Relaxed structures from a DFT study of Al on Zn's site next to P on Te's site in ZnTe (F-43m)

They can include metastable forms and reference structures, such as a clean host or a free molecule. Learned potentials proposed many of the starting structures, and made any amorphous part.

A periodic cell (AlPTe127Zn127), relaxed in HSE06:
256
Lattice="-12.2927 12.2927 12.2927 12.2927 -12.2927 12.2927 12.2927 12.2927 -12.2927" pbc="T T T"
Zn 12.442 9.407 -9.407
Zn 9.231 12.253 -9.192
Te 7.688 7.683 -7.684
Te 13.807 7.743 -7.743
Te 10.799 10.736 -7.711
Te 7.697 13.825 -7.693
Zn 12.305 6.188 -6.188
Zn 9.244 9.223 -6.167
Zn 6.15 6.147 -6.147
Zn 6.154 12.29 -6.148
Te 7.683 4.609 -4.609
Te 13.825 4.63 -4.63
Te 4.609 7.678 -4.608
Te 10.762 7.685 -4.615
Te 7.695 10.752 -4.621
Te 4.615 13.83 -4.612
Zn 6.151 3.069 -3.069
Zn 12.295 3.087 -3.087
Zn 18.436 3.077 -3.077
Zn 3.073 6.143 -3.068
Zn 9.224 6.149 -3.078
Zn 15.366 6.151 -3.084
Zn 6.153 9.219 -3.079
Zn 12.298 9.225 -3.08
Zn 3.076 12.294 -3.074
Zn 9.22 12.292 -3.073
Zn 6.144 15.371 -3.069
Zn 3.07 18.459 -3.049
Te 1.52 1.481 -1.481
Te 7.683 1.534 -1.534
Te 13.826 1.542 -1.543
Te 19.972 1.531 -1.531
Te 4.6 4.596 -1.533
Te 10.756 4.61 -1.539
Te 16.902 4.61 -1.539
Te 1.537 7.686 -1.536
Te 7.681 7.677 -1.538
Te 13.83 7.683 -1.539
Te 4.614 10.756 -1.54
Te 10.756 10.754 -1.537
Te 1.538 13.829 -1.537
Te 7.682 13.831 -1.537
Te 4.607 16.907 -1.531
Te 1.557 20.004 -1.494
Zn 6.134 0.003 -0.004
Zn 12.292 0.002 -0.002
Zn 18.431 -0.008 0.008
Zn 3.101 3.061 0.039
Zn 9.219 3.073 0
Zn 15.363 3.074 -0.003
Zn 6.145 6.139 0.002
Zn 12.293 6.147 -0.003
Zn 0.008 6.154 0.008
Zn 3.077 9.223 0.001
Zn 9.219 9.217 -0.002
Zn 6.146 12.295 0.001
Zn 3.068 15.372 0.005
Al 0.156 -0.156 0.156
P 1.508 -1.509 1.508
Te 7.673 -1.538 1.537
Te 13.827 -1.538 1.538
Te 19.977 -1.539 1.539
Te -1.481 1.481 1.52
Te 10.756 1.536 1.538
Te 16.9 1.536 1.537
Te 1.539 4.608 1.539
Te 7.672 4.597 1.54
Te 13.829 4.609 1.537
Te -1.536 7.686 1.537
Te 4.612 7.683 1.537
Te 10.752 7.678 1.537
Te 1.538 10.758 1.538
Te 7.683 10.756 1.536
Te -1.537 13.829 1.538
Te 4.61 13.831 1.537
Te 1.537 16.912 1.537
Te 4.582 1.493 1.557
Te -1.494 20.004 1.556
Zn 2.885 -0.15 2.885
Zn 6.111 -3.072 3.071
Zn 12.29 -3.078 3.078
Zn 18.438 -3.078 3.078
Zn 9.213 -0.005 3.068
Zn 15.362 -0.001 3.077
Zn 6.126 3.048 3.07
Zn 0.04 3.061 3.101
Zn 12.291 3.074 3.076
Zn 18.442 3.067 3.072
Zn -3.067 6.143 3.072
Zn 3.078 6.148 3.078
Zn 9.214 6.139 3.073
Zn 15.369 6.143 3.072
Zn 0.001 9.223 3.077
Zn 6.149 9.22 3.076
Zn 12.294 9.215 3.069
Zn -3.074 12.294 3.076
Zn 3.078 12.295 3.078
Zn 9.219 12.296 3.071
Zn 0.005 15.372 3.068
Zn 6.141 15.376 3.073
Zn -3.048 18.459 3.07
Zn 3.071 18.474 3.071
Te 4.55 -1.514 4.55
Te 7.671 -4.603 4.603
Te 13.827 -4.619 4.619
Te 10.754 -1.538 4.61
Te 16.902 -1.538 4.612
Te 1.557 1.493 4.582
Te 7.678 1.531 4.607
Te 13.83 1.54 4.614
Te -1.533 4.596 4.6
Te 4.609 4.605 4.609
Te 10.755 4.612 4.615
Te 16.907 4.607 4.609
Te -4.607 7.678 4.609
Te 1.538 7.683 4.611
Te 7.685 7.683 4.615
Te 13.83 7.681 4.61
Te -1.54 10.755 4.614
Te 4.619 10.758 4.619
Te 10.757 10.755 4.607
Te -4.612 13.83 4.615
Te 1.537 13.831 4.609
Te 7.682 13.832 4.609
Te -1.531 16.907 4.607
Te 4.603 16.914 4.603
Zn 6.141 -6.141 6.141
Zn 3.071 -3.071 6.111
Zn 9.209 -3.073 6.141
Zn 15.365 -3.076 6.149
Zn -0.003 0.003 6.133
Zn 6.105 -0.013 6.105
Zn 12.29 -0.001 6.146
Zn 3.07 3.048 6.126
Zn 9.214 3.068 6.144
Zn 0.002 6.139 6.145
Zn 6.146 6.142 6.146
Zn 3.076 9.22 6.149
Zn 9.225 9.22 6.149
Zn 0.001 12.295 6.145
Zn -3.069 15.371 6.144
Zn 3.073 15.376 6.141
Zn 12.29 -6.159 6.159
Zn -3.069 3.069 6.151
Zn 15.366 3.079 6.153
Zn -6.147 6.147 6.15
Zn 12.295 6.148 6.154
Zn -3.079 9.219 6.153
Zn -6.148 12.29 6.154
Zn 6.159 12.295 6.159
Te 7.682 -7.682 7.682
Te 13.826 -7.707 7.706
Te 4.603 -4.603 7.671
Te 10.753 -4.61 7.682
Te 1.537 -1.538 7.673
Te 7.662 -1.533 7.662
Te 13.829 -1.536 7.683
Te -1.534 1.534 7.683
Te 4.608 1.531 7.678
Te 10.754 1.536 7.682
Te -4.609 4.609 7.682
Te 1.541 4.597 7.672
Te 7.684 4.61 7.684
Te 13.833 4.62 7.695
Te -7.684 7.683 7.688
Te -1.537 7.677 7.681
Te 4.615 7.683 7.685
Te 10.76 7.692 7.697
Te -4.62 10.752 7.695
Te 1.536 10.756 7.683
Te 7.706 10.76 7.706
Te -7.693 13.825 7.696
Te -1.536 13.831 7.682
Te 4.609 13.832 7.682
Zn 12.271 -9.238 9.237
Zn 9.215 -6.143 9.216
Zn 6.141 -3.073 9.209
Zn 12.29 -3.071 9.219
Zn 3.068 -0.005 9.213
Zn 9.205 -0.003 9.206
Zn 0 3.073 9.219
Zn 6.144 3.068 9.214
Zn 12.293 3.073 9.22
Zn -3.078 6.149 9.224
Zn 3.073 6.139 9.214
Zn 9.223 6.141 9.223
Zn -6.166 9.223 9.244
Zn -0.002 9.217 9.219
Zn 6.149 9.22 9.225
Zn 12.332 9.192 9.231
Zn -9.192 12.253 9.231
Zn -3.073 12.292 9.219
Zn 3.071 12.295 9.219
Zn 9.237 12.314 9.237
Te 10.75 -1.534 10.75
Te 10.762 -7.68 10.762
Te 7.682 -4.61 10.753
Te 4.61 -1.538 10.754
Te 1.538 1.536 10.756
Te 7.682 1.536 10.754
Te -1.538 4.61 10.756
Te 4.615 4.612 10.755
Te 10.759 4.609 10.759
Te -4.615 7.685 10.761
Te 1.537 7.678 10.752
Te 7.696 7.692 10.76
Te -7.711 10.736 10.799
Te -1.537 10.754 10.756
Te 4.607 10.755 10.757
Te 10.811 10.772 10.811
Zn 9.237 -9.237 12.27
Zn 6.159 -6.159 12.29
Zn 3.078 -3.078 12.291
Zn 9.219 -3.071 12.29
Zn -0.002 0.002 12.292
Zn 6.146 -0.001 12.29
Zn 12.29 0.001 12.29
Zn -3.087 3.087 12.296
Zn 3.076 3.074 12.291
Zn 9.22 3.073 12.293
Zn -0.003 6.147 12.293
Zn 6.154 6.148 12.295
Zn -6.188 6.188 12.305
Zn 12.289 6.159 12.289
Zn -3.08 9.225 12.298
Zn 3.069 9.216 12.294
Zn 9.231 9.192 12.332
Zn -9.407 9.407 12.442
Te 7.707 -7.707 13.826
Te 4.619 -4.619 13.827
Te 1.538 -1.538 13.827
Te 7.683 -1.536 13.829
Te -1.543 1.543 13.826
Te 4.614 1.54 13.83
Te -4.63 4.63 13.825
Te 1.537 4.609 13.829
Te 7.695 4.62 13.833
Te -7.743 7.742 13.807
Te -1.539 7.683 13.83
Te 4.609 7.681 13.83
Zn 6.149 -3.076 15.365
Zn 3.077 -0.001 15.362
Zn -0.003 3.074 15.363
Zn 6.153 3.079 15.366
Zn 3.072 6.143 15.369
Zn -3.084 6.151 15.366
Te 4.612 -1.538 16.902
Te 1.537 1.536 16.9
Te -1.539 4.61 16.902
Te 4.609 4.607 16.907
Zn 3.078 -3.078 18.438
Zn 0.008 -0.008 18.431
Zn -3.077 3.077 18.436
Zn 3.072 3.067 18.442
Te 1.539 -1.539 19.977
Te -1.531 1.531 19.972

A periodic cell (AlPTe127Zn127), relaxed in DD-r2SCAN (12.7% exact exchange):
256
Lattice="-12.2229 12.2229 12.2229 12.2229 -12.2229 12.2229 12.2229 12.2229 -12.2229" pbc="T T T"
Zn 12.375 9.352 -9.352
Zn 9.176 12.183 -9.137
Te 13.73 7.697 -7.697
Te 10.738 10.674 -7.667
Te 7.644 7.639 -7.639
Te 7.651 13.747 -7.647
Zn 12.235 6.152 -6.151
Zn 6.115 6.112 -6.111
Zn 9.192 9.17 -6.131
Zn 6.118 12.22 -6.112
Te 7.639 4.583 -4.582
Te 13.747 4.604 -4.603
Te 4.583 7.634 -4.581
Te 10.7 7.641 -4.588
Te 7.651 10.69 -4.594
Te 4.588 13.751 -4.585
Zn 6.116 3.052 -3.051
Zn 12.226 3.07 -3.069
Zn 18.331 3.06 -3.059
Zn 9.171 6.114 -3.06
Zn 15.278 6.117 -3.065
Zn 6.118 9.167 -3.061
Zn 12.228 9.172 -3.061
Zn 3.058 12.224 -3.056
Zn 9.167 12.222 -3.055
Zn 6.109 15.283 -3.051
Zn 3.055 6.109 -3.049
Zn 3.052 18.355 -3.03
Te 1.516 1.478 -1.478
Te 7.639 1.525 -1.524
Te 13.748 1.534 -1.533
Te 19.858 1.522 -1.522
Te 4.575 4.571 -1.523
Te 10.695 4.584 -1.529
Te 16.806 4.585 -1.53
Te 1.528 7.642 -1.526
Te 7.637 7.634 -1.528
Te 13.752 7.639 -1.529
Te 4.588 10.694 -1.531
Te 10.695 10.693 -1.527
Te 1.529 13.75 -1.527
Te 7.638 13.752 -1.527
Te 4.581 16.811 -1.522
Te 1.547 19.891 -1.484
Zn 6.099 0.003 -0.003
Zn 12.222 0.002 -0.002
Zn 18.326 -0.008 0.008
Zn 3.084 3.046 0.04
Zn 9.167 3.056 0.001
Zn 15.276 3.057 -0.002
Zn 0.007 6.119 0.009
Zn 6.11 6.104 0.003
Zn 12.223 6.112 -0.002
Zn 3.059 9.171 0.002
Zn 9.166 9.165 -0.001
Zn 6.11 12.225 0.001
Zn 3.05 15.285 0.005
Al 0.155 -0.157 0.157
P 1.505 -1.506 1.505
Te 7.63 -1.529 1.529
Te 13.749 -1.53 1.53
Te 19.863 -1.531 1.531
Te -1.479 1.478 1.517
Te 4.555 1.484 1.549
Te 10.695 1.528 1.53
Te 16.803 1.527 1.529
Te 1.53 4.582 1.531
Te 7.628 4.571 1.532
Te 13.75 4.583 1.529
Te -1.528 7.642 1.53
Te 4.585 7.639 1.53
Te 10.691 7.634 1.529
Te 1.529 10.697 1.53
Te 7.639 10.695 1.528
Te -1.528 13.751 1.53
Te 4.583 13.752 1.529
Te 1.528 16.816 1.529
Te -1.485 19.89 1.548
Zn 2.87 -0.154 2.871
Zn 6.078 -3.055 3.054
Zn 12.221 -3.061 3.061
Zn 18.332 -3.061 3.061
Zn 9.161 -0.006 3.051
Zn 15.274 -0.001 3.06
Zn 0.038 3.045 3.085
Zn 6.091 3.03 3.053
Zn 18.336 3.05 3.056
Zn 12.221 3.056 3.059
Zn -3.051 6.109 3.056
Zn 3.06 6.112 3.061
Zn 9.161 6.104 3.056
Zn 15.281 6.109 3.056
Zn 0.001 9.171 3.061
Zn 6.114 9.168 3.059
Zn 12.223 9.163 3.052
Zn -3.057 12.224 3.059
Zn 3.06 12.225 3.061
Zn 9.166 12.226 3.054
Zn 0.005 15.285 3.051
Zn 6.106 15.288 3.056
Zn -3.031 18.354 3.052
Zn 3.054 18.367 3.054
Te 4.526 -1.508 4.526
Te 7.628 -4.577 4.577
Te 13.749 -4.593 4.593
Te 10.693 -1.529 4.584
Te 16.806 -1.529 4.586
Te 1.548 1.484 4.555
Te 7.635 1.522 4.582
Te 13.751 1.531 4.589
Te -1.525 4.571 4.576
Te 4.583 4.578 4.583
Te 10.694 4.585 4.589
Te 16.811 4.581 4.584
Te -4.582 7.635 4.584
Te 1.528 7.639 4.586
Te 7.641 7.64 4.589
Te 13.751 7.638 4.584
Te -1.532 10.695 4.589
Te 4.592 10.697 4.593
Te 10.695 10.694 4.581
Te -4.586 13.752 4.589
Te 1.528 13.752 4.584
Te 7.638 13.753 4.584
Te -1.523 16.811 4.582
Te 4.576 16.818 4.577
Zn 6.106 -6.107 6.106
Zn 12.22 -6.124 6.124
Zn 3.054 -3.055 6.078
Zn 9.157 -3.056 6.107
Zn 15.277 -3.059 6.115
Zn -0.003 0.002 6.099
Zn 6.071 -0.013 6.071
Zn 12.22 -0.001 6.111
Zn 3.052 3.03 6.091
Zn -3.052 3.051 6.118
Zn 9.162 3.051 6.109
Zn 15.278 3.061 6.119
Zn -6.112 6.112 6.116
Zn 0.002 6.104 6.111
Zn 6.11 6.107 6.111
Zn 12.225 6.112 6.119
Zn -3.062 9.167 6.12
Zn 3.058 9.168 6.115
Zn 9.172 9.167 6.114
Zn -6.113 12.22 6.119
Zn 0 12.226 6.112
Zn 6.123 12.225 6.124
Zn -3.051 15.284 6.11
Zn 3.055 15.289 6.107
Te 7.638 -7.638 7.639
Te 4.577 -4.577 7.628
Te 10.692 -4.584 7.639
Te 1.529 -1.529 7.63
Te 7.619 -1.525 7.619
Te 13.75 -1.528 7.64
Te -1.526 1.524 7.64
Te 4.581 1.522 7.635
Te 10.693 1.527 7.639
Te -4.583 4.582 7.64
Te 1.532 4.57 7.629
Te 7.64 4.583 7.64
Te -7.64 7.64 7.645
Te -1.529 7.634 7.638
Te 4.588 7.639 7.642
Te 1.527 10.695 7.64
Te -1.528 13.753 7.639
Te 4.583 13.753 7.639
Te 13.747 -7.662 7.662
Te 13.754 4.594 7.652
Te 10.698 7.647 7.652
Te -4.594 10.691 7.653
Te 7.661 10.698 7.662
Te -7.648 13.747 7.653
Zn 12.201 -9.184 9.184
Zn 9.163 -6.109 9.164
Zn 6.106 -3.056 9.158
Zn 12.22 -3.054 9.167
Zn 3.051 -0.006 9.161
Zn 9.153 -0.004 9.154
Zn 0 3.054 9.167
Zn 6.109 3.05 9.162
Zn 12.222 3.055 9.168
Zn -3.061 6.113 9.172
Zn 3.055 6.103 9.161
Zn 9.17 6.106 9.171
Zn 12.261 9.138 9.177
Zn -6.132 9.171 9.193
Zn -0.002 9.164 9.167
Zn 6.113 9.167 9.173
Zn -9.139 12.184 9.178
Zn -3.056 12.223 9.168
Zn 3.053 12.226 9.167
Zn 9.182 12.244 9.184
Te 10.7 -7.636 10.701
Te 7.638 -4.583 10.693
Te 4.584 -1.529 10.694
Te 10.689 -1.525 10.689
Te 1.529 1.527 10.695
Te 7.638 1.527 10.694
Te -1.53 4.583 10.695
Te 4.588 4.585 10.694
Te 10.697 4.583 10.698
Te -4.588 7.641 10.701
Te 1.528 7.634 10.691
Te 7.651 7.647 10.699
Te -7.668 10.675 10.739
Te -1.528 10.693 10.695
Te 4.58 10.694 10.696
Te 10.743 10.706 10.745
Zn 9.183 -9.183 12.203
Zn 6.123 -6.123 12.222
Zn 3.06 -3.061 12.222
Zn 9.166 -3.053 12.221
Zn -0.002 0.002 12.222
Zn 6.111 -0.001 12.221
Zn 12.22 0.001 12.221
Zn -3.07 3.069 12.226
Zn 3.058 3.056 12.222
Zn 9.167 3.055 12.223
Zn -0.003 6.111 12.223
Zn 6.118 6.112 12.225
Zn 12.219 6.124 12.22
Zn -6.152 6.151 12.235
Zn -3.062 9.172 12.228
Zn 3.051 9.163 12.224
Zn 9.176 9.138 12.262
Zn -9.352 9.352 12.376
Te 7.661 -7.662 13.749
Te 1.529 -1.53 13.75
Te -1.534 1.533 13.748
Te -4.604 4.603 13.747
Te -7.697 7.697 13.73
Te 4.592 -4.592 13.75
Te 7.639 -1.528 13.752
Te 4.588 1.531 13.752
Te 1.528 4.582 13.751
Te 7.652 4.594 13.755
Te -1.529 7.639 13.752
Te 4.583 7.637 13.752
Zn 6.114 -3.059 15.279
Zn 3.06 -0.001 15.275
Zn -0.003 3.056 15.276
Zn 6.119 3.061 15.279
Zn -3.066 6.116 15.278
Zn 3.055 6.108 15.282
Te 4.585 -1.529 16.807
Te 1.528 1.527 16.804
Te -1.531 4.584 16.806
Te 4.583 4.581 16.812
Zn 3.06 -3.061 18.334
Zn 0.007 -0.008 18.327
Zn 3.055 3.05 18.337
Zn -3.06 3.059 18.332
Te 1.53 -1.53 19.864
Te -1.523 1.522 19.859

A periodic cell (AlPTe127Zn127), relaxed in r2SCAN:
256
Lattice="-12.2286 12.2286 12.2286 12.2286 -12.2286 12.2286 12.2286 12.2286 -12.2286" pbc="T T T"
Zn 12.384 9.357 -9.357
Zn 9.18 12.19 -9.141
Te 13.736 7.701 -7.7
Te 10.744 10.679 -7.672
Te 7.648 7.643 -7.643
Te 7.654 13.753 -7.65
Zn 12.241 6.154 -6.154
Zn 6.118 6.115 -6.114
Zn 9.197 9.175 -6.135
Zn 6.121 12.226 -6.115
Te 7.643 4.585 -4.584
Te 13.753 4.606 -4.605
Te 4.585 7.638 -4.583
Te 10.705 7.645 -4.59
Te 7.656 10.696 -4.596
Te 4.59 13.758 -4.587
Zn 6.12 3.053 -3.053
Zn 12.231 3.071 -3.07
Zn 18.339 3.061 -3.061
Zn 3.057 6.112 -3.051
Zn 9.176 6.116 -3.062
Zn 15.285 6.119 -3.066
Zn 6.122 9.171 -3.063
Zn 12.234 9.176 -3.063
Zn 3.059 12.23 -3.057
Zn 9.172 12.228 -3.057
Zn 6.112 15.29 -3.052
Zn 3.053 18.363 -3.031
Te 1.52 1.482 -1.482
Te 7.643 1.525 -1.525
Te 13.754 1.534 -1.534
Te 19.867 1.523 -1.523
Te 4.578 4.574 -1.525
Te 10.7 4.586 -1.53
Te 16.813 4.586 -1.531
Te 1.529 7.646 -1.528
Te 7.641 7.638 -1.529
Te 13.758 7.643 -1.53
Te 4.59 10.699 -1.532
Te 10.7 10.698 -1.528
Te 1.53 13.757 -1.528
Te 7.642 13.759 -1.528
Te 4.583 16.819 -1.523
Te 1.549 19.901 -1.483
Zn 6.101 0.003 -0.003
Zn 12.227 0.002 -0.002
Zn 18.335 -0.008 0.008
Zn 3.087 3.048 0.039
Zn 9.171 3.056 0
Zn 15.283 3.058 -0.002
Zn 0.008 6.122 0.008
Zn 6.113 6.107 0.003
Zn 12.229 6.114 -0.002
Zn 3.061 9.175 0.001
Zn 9.171 9.169 -0.001
Zn 6.113 12.231 0.001
Zn 3.052 15.292 0.006
Al 0.156 -0.157 0.157
P 1.508 -1.509 1.509
Te 7.633 -1.53 1.53
Te 13.755 -1.53 1.531
Te 19.872 -1.531 1.532
Te -1.483 1.482 1.521
Te 4.556 1.484 1.55
Te 10.7 1.528 1.531
Te 16.811 1.528 1.53
Te 1.531 4.584 1.532
Te 7.632 4.572 1.533
Te 13.756 4.585 1.529
Te -1.528 7.646 1.53
Te 4.587 7.643 1.53
Te 10.696 7.637 1.529
Te 1.53 10.702 1.531
Te 7.643 10.699 1.529
Te -1.529 13.757 1.531
Te 4.585 13.758 1.53
Te 1.529 16.824 1.53
Te -1.484 19.901 1.55
Zn 2.871 -0.155 2.872
Zn 6.081 -3.056 3.056
Zn 12.226 -3.062 3.062
Zn 18.341 -3.062 3.063
Zn 9.165 -0.006 3.053
Zn 15.282 -0.001 3.062
Zn 0.038 3.048 3.087
Zn 6.093 3.031 3.054
Zn 12.227 3.057 3.06
Zn 18.345 3.051 3.058
Zn -3.052 6.112 3.058
Zn 3.062 6.115 3.062
Zn 9.165 6.106 3.057
Zn 15.288 6.111 3.057
Zn 0.001 9.175 3.062
Zn 6.117 9.172 3.06
Zn 12.229 9.167 3.054
Zn -3.058 12.23 3.06
Zn 3.061 12.23 3.062
Zn 9.17 12.231 3.055
Zn 0.005 15.292 3.052
Zn 6.109 15.295 3.058
Zn -3.032 18.363 3.054
Zn 3.055 18.376 3.056
Te 4.527 -1.508 4.528
Te 7.631 -4.579 4.579
Te 13.755 -4.594 4.595
Te 10.698 -1.53 4.586
Te 16.814 -1.53 4.588
Te 1.549 1.484 4.557
Te 7.638 1.523 4.584
Te 13.757 1.532 4.591
Te -1.525 4.574 4.579
Te 4.585 4.58 4.585
Te 10.699 4.587 4.591
Te 16.818 4.583 4.586
Te -4.584 7.638 4.586
Te 1.529 7.643 4.588
Te 7.645 7.643 4.591
Te 13.758 7.641 4.586
Te -1.533 10.699 4.591
Te 4.594 10.701 4.595
Te 10.7 10.699 4.583
Te -4.588 13.758 4.591
Te 1.529 13.758 4.586
Te 7.642 13.759 4.586
Te -1.524 16.819 4.584
Te 4.579 16.825 4.579
Zn 6.109 -6.109 6.11
Zn 12.226 -6.126 6.126
Zn 3.055 -3.056 6.082
Zn 9.161 -3.057 6.11
Zn 15.285 -3.06 6.118
Zn -0.003 0.003 6.102
Zn 6.073 -0.012 6.074
Zn 12.226 -0.001 6.114
Zn 3.053 3.032 6.094
Zn -3.054 3.053 6.12
Zn 9.166 3.052 6.112
Zn 15.285 3.063 6.123
Zn -6.115 6.115 6.119
Zn 0.002 6.107 6.114
Zn 6.113 6.11 6.114
Zn 12.231 6.115 6.121
Zn -3.064 9.171 6.123
Zn 3.06 9.172 6.118
Zn 9.177 9.171 6.117
Zn -6.116 12.226 6.121
Zn 0 12.231 6.114
Zn 6.125 12.23 6.126
Zn -3.053 15.29 6.112
Zn 3.057 15.295 6.11
Te 7.641 -7.642 7.642
Te 4.578 -4.579 7.632
Te 10.697 -4.585 7.642
Te 1.529 -1.53 7.634
Te 7.622 -1.525 7.623
Te 13.757 -1.528 7.644
Te -1.526 1.525 7.644
Te 4.583 1.523 7.639
Te 10.698 1.528 7.643
Te -4.585 4.585 7.644
Te 1.532 4.572 7.633
Te 7.643 4.585 7.644
Te -7.644 7.643 7.649
Te -1.53 7.638 7.642
Te 4.59 7.643 7.645
Te 1.528 10.699 7.644
Te -1.529 13.758 7.643
Te 4.585 13.759 7.642
Te 13.754 -7.665 7.665
Te 13.761 4.596 7.657
Te 10.703 7.65 7.655
Te -4.597 10.696 7.656
Te 7.664 10.702 7.665
Te -7.651 13.753 7.655
Zn 12.207 -9.187 9.187
Zn 9.167 -6.111 9.168
Zn 6.109 -3.057 9.162
Zn 12.225 -3.055 9.171
Zn 3.052 -0.006 9.166
Zn 9.157 -0.003 9.158
Zn 0 3.057 9.172
Zn 6.112 3.052 9.167
Zn 12.228 3.057 9.172
Zn -3.062 6.116 9.177
Zn 3.057 6.106 9.166
Zn 9.175 6.108 9.176
Zn 12.267 9.141 9.181
Zn -6.136 9.175 9.197
Zn -0.002 9.169 9.171
Zn 6.116 9.171 9.178
Zn -9.142 12.19 9.181
Zn -3.058 12.228 9.172
Zn 3.054 12.231 9.171
Zn 9.186 12.249 9.187
Te 10.705 -7.639 10.706
Te 7.642 -4.586 10.698
Te 4.585 -1.53 10.699
Te 10.694 -1.526 10.694
Te 1.53 1.528 10.701
Te 7.642 1.528 10.699
Te -1.531 4.586 10.701
Te 4.59 4.587 10.7
Te 10.703 4.585 10.704
Te -4.591 7.645 10.706
Te 1.529 7.638 10.697
Te 7.654 7.65 10.704
Te -7.673 10.679 10.745
Te -1.529 10.698 10.701
Te 4.582 10.699 10.701
Te 10.746 10.708 10.747
Zn 9.186 -9.187 12.208
Zn 6.125 -6.126 12.227
Zn 3.061 -3.062 12.227
Zn 9.17 -3.055 12.226
Zn -0.003 0.002 12.228
Zn 6.113 -0.001 12.227
Zn 12.226 0 12.227
Zn -3.071 3.071 12.232
Zn 3.059 3.057 12.228
Zn 9.171 3.057 12.229
Zn -0.003 6.115 12.23
Zn 6.121 6.115 12.232
Zn 12.225 6.127 12.226
Zn -6.155 6.154 12.241
Zn -3.064 9.176 12.234
Zn 3.053 9.167 12.23
Zn 9.18 9.141 12.268
Zn -9.358 9.357 12.384
Te -7.701 7.701 13.737
Te 7.664 -7.665 13.755
Te 4.594 -4.595 13.756
Te 1.53 -1.53 13.756
Te 7.643 -1.529 13.758
Te -1.535 1.534 13.755
Te 4.59 1.532 13.758
Te -4.606 4.606 13.754
Te 1.528 4.585 13.757
Te 7.656 4.596 13.762
Te -1.531 7.643 13.759
Te 4.585 7.641 13.759
Zn 6.117 -3.06 15.286
Zn 3.061 -0.001 15.282
Zn -0.003 3.058 15.284
Zn 6.122 3.063 15.286
Zn -3.067 6.119 15.286
Zn 3.056 6.111 15.289
Te 4.587 -1.53 16.815
Te 1.529 1.528 16.812
Te -1.531 4.586 16.814
Te 4.585 4.583 16.819
Zn 3.062 -3.062 18.342
Zn 0.008 -0.008 18.335
Zn -3.061 3.061 18.34
Zn 3.057 3.051 18.345
Te 1.531 -1.531 19.873
Te -1.524 1.523 19.868
